Ag3GeF7 (space group #160), with the lattice vectors of Ag3TiF7
functional: GGA-PBEsol
median optical transition energy: 6.965 eV